Computed values

Magnesium on the indium site in InAl2P2As (P3m1) (1 out of 4) was studied in GGA-PBEsol, where its cell length a equals 3.983 Å, its unit-cell parameter c equals 9.916 Å, its avg. dopant–NN distance (4 neighbors) equals 2.491 Å and its volume change per atom equals -0.647 %.